Compound, System, Functional, Remark, Result
BuSH adsorbed on bare monoclinic WO3(001), "intact molecule, surface coverage 0.92 nm^-2", r2SCAN+rVV10, -, shortest S-W bond length between adsorbate and surface 2.82 angstrom
H2S adsorbed on W(110)-(2×1)-O with 0.5 ML O in threefold hollows, "intact molecule, surface coverage 0.88 nm^-2", r2SCAN+rVV10, "at best metastable, as a reacted form is lower in r2SCAN+rVV10", shortest S-W bond length between adsorbate and surface 2.57 angstrom; largest adsorption-induced change in S-H bond length 0.014 angstrom